First-principles data

| Compound | Space group | Case | Method | Remark | Result | measured |
|---|---|---|---|---|---|---|
| ZrNb2IrSi4 | Pm | - | DFT (PBEsol) | - | N(E) within ~0.2 eV of EF 0.442 states/eV per atom | - |
| PdTiSi2 | Pmc2_1, No. 26 | +0.5% biaxial strain in the (100) plane | RPBE | - | N(E) within ~0.2 eV of EF 0.421 states/eV per atom | - |
| Ga3AlP3As | Cm | -1.5% biaxial strain in the (001) plane | r2SCAN meta-GGA | - | theoretical band-gap energy 1.72 eV | - |
| TiNb4Ru5 | P4/mmm | +5.4% shear strain between [001] and [100] | WC | - | N(E) within ~0.2 eV of EF 0.979 states/eV per atom | - |
| YScN2 | P4/mmm, No. 123 | - | DFT (PBE) | - | formation energy -1.75 eV atom⁻¹ | - |
| Al3In2CuO8 | Cm, No. 8 | -1.5% biaxial strain in the (001) plane | DFT-LDA | - | maximum distance from O to its first-shell neighbors 2.100 Å; lattice strain Δd/d0 of the (001) planes 1.699 % | - |
| AlGaMn4B4 | C2/m, No. 12 | +1.5% biaxial strain in the (010) plane | revPBE | - | magnetization M 0.19 Bohr magnetons per atom | - |
| Al2AsN | F-43m, No. 216 | - | PET-OMAD-S (machine-learned potential) | - | formation energy -0.53 eV atom⁻¹ | - |
| Mn2YBaO5 | P4/mmm, No. 123 | -2.4% uniaxial strain along [001] | DFT (PBEsol) | not the ground state | average strain perpendicular to the loading direction -0.045 % | - |
| Al3PAs2 | I-4m2, No. 119 | +0.75% uniaxial strain along [100] | HSE06@PBE | - | theoretical band-gap energy 2.06 eV | - |
| rocksalt indium(II) telluride | - | +1% biaxial strain in the (001) plane | DFT (PBE) | - | lowest zone-center optical phonon frequency (negative if imaginary) 65.87 cm-1 | - |
| Al5PAs4 | I-4 | -4.5% biaxial strain in the (001) plane, other dimensions held | DFT (PBE) | - | E(ε) − E(0) 50.94 meV atom⁻¹; average in-plane normal stress (+ tensile, − compressive) -8.623 GPa | - |
| gamma-Ta2Ba4O9 | P6_3/m, No. 176 | -1.2% biaxial strain in the (0001) plane | DFT (PBEsol) | - | lattice strain Δd/d0 of the (0001) planes 1.269 % | - |
| AlGaB2P4 | Pmm2, No. 25 | - | SevenNet-l3i5 (machine-learned potential) | - | atomic volume 16.5 Å3/atom | - |
| Al3AgLa | I4mm, No. 107 | - | DFT-LDA | - | N(E) within ~0.2 eV of EF 0.283 states/eV per atom | - |
| bütschliite CaK2C2O6 | - | -1.5% biaxial strain in the (0001) plane, other dimensions held | PET-OMAD-S (machine-learned potential) | - | E(ε) − E(0) 3.224 meV atom⁻¹; average in-plane normal stress (+ tensile, − compressive) -2.648 GPa | - |
| Y6InGaN8 | C2/m | - | SCAN | - | theoretical direct band gap 1.352 eV | - |
| AlMg | R-3m, No. 166 | - | r2SCAN meta-GGA | - | N(E) within ~0.2 eV of EF 0.399 states/eV per atom | - |
| In4PAs3 | R3m | - | r2SCAN meta-GGA | - | lattice parameter a 4.284 Å; lattice parameter c 41.97 Å; calculated density 5.340 g/cm^3; average nearest-neighbour interatomic distance 2.610 Å; shortest P–neighbor distance in the first coordination shell 2.562 Å; maximum distance from P to its first-shell neighbors 2.599 Å | - |
| ordered Hf0.25Ti0.75O2 | P2/m, No. 10 | -0.5% biaxial strain in the (100) plane | DFT-LDA | - | atomic volume 10.6 Å3/atom | - |
| GeSSe | P3m1, No. 156 | - | PET-OMat-S+D3(BJ) (machine-learned potential) | - | single-crystal elastic constant C44 7.34 GPa | - |
| Sc2LaS4I | P4/mmm, No. 123 | -2% uniaxial strain along [100] | DFT (PBEsol) | without LO-TO splitting | highest-frequency Γ mode without LO–TO splitting 333 cm-1 | - |
| Sn4S5Se3 | - | sheet | DFT (PBE) | doubtful | CBM depth below vacuum 4.96 eV | - |
| NiClI | - | sheet, -0.5% biaxial strain in its plane | vdW-DF2 | - | magnetization M 0.67 Bohr magnetons per atom | - |
| SnGa2Cd3O8 | Cm, No. 8 | +1.2% biaxial strain in the (001) plane | r2SCAN+rVV10 | doubtful | hole effective mass (harmonic mean over directions) 2.293 mₑ | - |
| SnGeBi4Te8 | - | sheet, -1% uniaxial strain in its plane, at right angles to a shortest lattice vector | DFT (PBEsol) | doubtful: the k-points may have missed a band edge, or a crossing of bands | E_vac − E_VBM 5.06 eV | - |
| MgKCsSe2 | P-4m2, No. 115 | on the lattice of CsKMgTe2 | DFT-LDA | - | effective mass of electrons 0.28 mₑ | - |
| SnPb4S2Te3 | C2/m, No. 12 | -0.5% biaxial strain in the (001) plane | r2SCAN meta-GGA | - | theoretical direct band gap 0.234 eV | - |
| L12 MnPt3 | Pm-3m | - | TPSS | - | N(E) within ~0.2 eV of EF 0.760 states/eV per atom; average Fermi velocity 4.170 10⁵ m/s; spin polarization near EF 21.38 %; largest single-site spin moment (m_max) 3.811 Bohr magnetons | ordered moment 3.6 μB (for Mn) |
| ZnMnPI | P3m1, No. 156 | - | DFT (PBEsol) | not the ground state | magnetization M 1.22 Bohr magnetons per atom | - |
| SnMgO2 | P-6m2, No. 187 | - | r2SCAN meta-GGA | - | theoretical band-gap energy 0.00 eV | - |
| ordered Ga0.5Al0.5N | P3m1, No. 156 | -3.6% biaxial strain in the (0001) plane | DFT (PBE) | - | lattice parameter a 3.058 Å; lattice parameter c 20.91 Å; calculated density 4.893 g/cm^3; average nearest-neighbour interatomic distance 1.890 Å; shortest Ga–neighbor distance in the first coordination shell 1.908 Å; maximum distance from Ga to its first-shell neighbors 1.969 Å | - |